DFT results

* Y5Cu2O6H2Se2S2 (space group R-3m): r²SCAN+D4 shear modulus 32 GPa, Young's modulus 86 GPa
* SnSc23Se24S24 (space group P1): HSE06 calculated band gap 0.92 eV
* ScTiN (space group Cmmm), (010) surface: r²SCAN surface energy 2.07 J/m2
* trivanadium tetrasulfide(001) surface (space group C2/m): r²SCAN adsorption energy of whole N2 in r2SCAN -0.77 eV